{"compound": "NaIn2GaI4", "space_group": "P2/m", "method": "PET-OMat-S (machine-learned potential)", "B_0 [GPa]": 15}
{"compound": "SrLa2SnO6", "space_group": "R-3", "method": "SevenNet-l3i5 (machine-learned potential)", "B_0 [GPa]": 90}
{"compound": "Y2CoIr2Ni", "space_group": "C2/m", "method": "MACE-MPA-0 (machine-learned potential)", "B_0 [GPa]": 150}
{"compound": "CsCd4Bi3", "space_group": "P4/mmm", "method": "DFT (PBEsol)", "remark": "doubtful: it relaxed to a cell whose proportions differ from the given one's by over 8%", "B_0 [GPa]": 28}
{"compound": "MgO₆Sc₂Zr", "space_group": "R3", "method": "r2SCAN meta-GGA", "B_0 [GPa]": 173}
{"compound": "BaCl₄Sr", "space_group": "P4/mmm", "method": "DFT-LDA", "B_0 [GPa]": 48}
{"compound": "Al₂CoDy", "space_group": "Cmcm", "method": "PET-OMat-S (machine-learned potential)", "B_0 [GPa]": 88}
{"compound": "Hf₈Mo", "space_group": "I4/mmm", "system": "in the unit cell of Ta₈Mo", "method": "SevenNet-l3i5 (machine-learned potential)", "B_0 [GPa]": 195}
{"compound": "K₂O₆TaZr", "space_group": "Fm3̄m", "method": "r2SCAN meta-GGA", "B_0 [GPa]": 170}
{"compound": "Ag₂BaMgNb₂O₈", "space_group": "P3̄", "method": "DFT (PBEsol)", "B_0 [GPa]": 91}
{"compound": "HfTiAsSb", "space_group": "P63mc", "method": "HSE06 hybrid DFT", "B_0 [GPa]": 97}
{"compound": "Cu₂NiSn₃", "space_group": "Cmmm", "method": "r2SCAN meta-GGA", "B_0 [GPa]": 97}